Computed values

The (110) facet of MgAgCuIn (F-43m) (4.6 Å film) was studied in PBEsol, where its surface energy σ equals 0.85 J/m2.
The (101) facet of WMo<sub>6</sub> (I4/mmm) (9.3 Å film) was studied in PBEsol, where its surface energy σ equals 3.61 J/m2.
The (010) facet of Zr<sub>2</sub>TiN<sub>2</sub> (C2/m) (9.2 Å film) was studied in PET-OMAD-S (machine-learned potential), where its surface energy σ equals 1.61 J/m2.
Within HSE06, the (010) facet of CaBiO<sub>2</sub>Cl (P2<sub>1</sub>/m) (8.2 Å film) is found to have a surface energy σ of 0.51 J/m2.
The (110) facet of CaYPt<sub>2</sub> (Fm-3m) (7.3 Å film) was studied in HSE06 (remark: doubtful: it includes the strain energy of another functional's geometry), where its surface energy σ equals 0.95 J/m2.
The (100) facet of ScGa (Cmcm) (11.9 Å film) was studied in LDA (remark: doubtful: it includes the strain energy of another functional's geometry), where its surface energy σ equals 1.67 J/m2.
The (100) facet of CaPd<sub>2</sub>PAs (I4mm) (8.4 Å film) was studied in r2SCAN, where its surface energy σ equals 0.95 J/m2.
The (101) facet of WGe<sub>2</sub> (I4/mmm) (12.3 Å film) was studied in HSE06 (remark: doubtful: it includes the strain energy of another functional's geometry), where its surface energy σ equals 1.73 J/m2.
Within HSE06, the (100) facet of Ta<sub>4</sub>AlGe (I422) (9.4 Å film) (remark: doubtful: it includes the strain energy of another functional's geometry) is found to have a surface energy σ of 2.93 J/m2.
Within PBEsol, the (100) surface of W2Al5 (P4/mbm) (18.2 Å film) is found to have a surface energy σ of 2.26 J/m2.
The (100) surface of TaPd2Cu (I4/mmm) (5.8 Å film) was studied in PBEsol, where its surface energy σ equals 2.50 J/m2.
Within PET-OMat-S (machine-learned potential), the (101) facet of TiAu<sub>2</sub> (I4/mmm) (15.8 Å film) is found to have a surface energy σ of 1.73 J/m2.